Mn3Al(1 1 0) surface (Fm-3m), t_film = 4.0 Å
functional: DFT-PBE
remark: not the ground state; doubtful
workfunction: 4.73 eV

GaBSb2(11-20) surface (P3m1), t_film = 6.0 Å
functional: DFT-PBEsol
workfunction: 4.16 eV

B2 CuZn(1 1 0) surface, t_film = 6.2 Å
functional: DFT-PBEsol
workfunction: 4.68 eV

W2Ag(11-20) surface (P-3m1), t_film = 6.9 Å
functional: DFT-r2SCAN
workfunction: 4.89 eV

AgAl3(0 1 0) surface (R-3m), t_film = 8.7 Å
functional: DFT-r2SCAN
workfunction: 4.05 eV

NiMn(10-10) surface (R-3m), t_film = 6.3 Å
functional: DFT-r2SCAN
remark: doubtful
workfunction: 4.77 eV

HfCoNiSi2(1 0 0) surface (I-4m2), t_film = 5.5 Å
functional: DFT-PBEsol
remark: doubtful: the cell's symmetry or starting geometry may have kept it from a lower structure
workfunction: 4.65 eV

HfTi2N3(1 1 0) surface (I4/mmm), t_film = 8.7 Å
functional: DFT-PBEsol
workfunction: 2.54 eV

LaAu3, (0001) film, about 7 Å thick, with Cd for the outermost La
functional: revPBE
workfunction: 4.43 eV

Ti2HfCN2(0 1 0) surface (Immm), t_film = 8.8 Å
functional: r²SCAN+rVV10
workfunction: 2.93 eV

Ti2AuCu(1 1 0) surface (P4mm), t_film = 6.8 Å
functional: DFT-PBEsol
workfunction: 4.44 eV

Cd2AsBr (R3m), sheet, 3 layers
functional: PBE+D3(BJ)
remark: doubtful
workfunction: 4.64 eV

MgAl2(11-20) surface (P-3m1), t_film = 7.4 Å
functional: DFT (LDA)
workfunction: 3.79 eV

trigonal Te (P3121), (0001) surface, 8.0 Å film
functional: DFT-PBEsol
workfunction: 4.95 eV
experimental value: Te (P3121): work function 4.7 eV (contact potential)

TaPbSe2(11-20) surface (P-6m2), t_film = 5.1 Å
functional: DFT-PBEsol
workfunction: 4.47 eV

Hf3ZrSe7Te, 2D form
functional: DFT-PBEsol
remark: doubtful
workfunction: 5.04 eV